Within HISS, a cadmium dopant on a nickel site in tetragonal Ba<sub>3</sub>Ni<sub>2</sub>O<sub>6</sub> (I4/mmm) (1-in-8 replacement) is found to have a total magnetic moment per cell of 10 Bohr magnetons and a maximum local spin moment of 2.038 Bohr magnetons.